Calculated properties

* OH-terminated anatase TiO2(001) (4.7 terminal OH nm⁻²), surface Ti atom (bonded to 5 O, and to Cl of the adsorbate; 1.6 Å below the adsorbate-free surface's top heavy atom) beside intact adsorbed SiH2Cl2, coverage 0.78 per nm²: r²SCAN+rVV10 (remark: the real surface's full reconstruction is left out; partly dissociated, with a bond stretched by over 18%) shortest Ti–O bond length 1.77 Å, maximum bond distance r_max(Ti–O) 2.11 Å, Ti–Cl bond length to the adsorbate 2.43 Å